- ordered Zr₀.₇₅Ti₀.₂₅C (space group Pm3̄m): MS2 (remark: doubtful: it includes the strain energy of another functional's geometry) formation energy per atom -0.9 eV atom⁻¹
- TiSiC₂ (space group P3m1): PET-OMAD-S (machine-learned potential) B0 180 GPa